Simulation summary

Fe6SnSi (P4/mmm), spins alternating (100) planes by DFT-r2SCAN → DOS near EF (about ±0.2 eV) 0.673 states/eV per atom, spin polarisation in the vicinity of the Fermi level 3.48 %, largest local magnetic moment (spin contribution) 2.918 Bohr magnetons